Calculated properties

* MgVPO6 [Cm]: DFT (LDA) mean nearest-neighbour (NN) distance of vanadium for a coordination number of 4 1.757 Å, mean nearest-neighbour (NN) distance of phosphorus for a coordination number of 4 1.620 Å
* CdZnV2O7 [C2]: DFT-PBE mean nearest-neighbour (NN) distance of vanadium for a coordination number of 4 1.727 Å
* Mn2VPO7 [Cm]: DFT-PBE mean nearest-neighbour (NN) distance of vanadium for a coordination number of 4 1.766 Å, mean nearest-neighbour (NN) distance of phosphorus for a coordination number of 4 1.558 Å